Cl at the Σ5 (210)[001] symmetric tilt grain boundary in fcc Ir, one solute atom per 0.83 nm² by r²SCAN (remark: this method missed its lab check) → impurity segregation energy from substitutional solution in bulk iridium, energetically most favourable site (negative if bound) -2.00 eV